- Hf6CuIn2 [P-62m]: r2SCAN meta-GGA N(EF) 0.71 per eV per atom
- Sn4Rh2Ni [R-3m]: r2SCAN meta-GGA N(EF) 0.42 per eV per atom
- Al2Au4La3 [C2/m]: r2SCAN meta-GGA N(EF) 0.71 per eV per atom
- La3Pt2 [R-3]: r2SCAN meta-GGA N(EF) 0.89 per eV per atom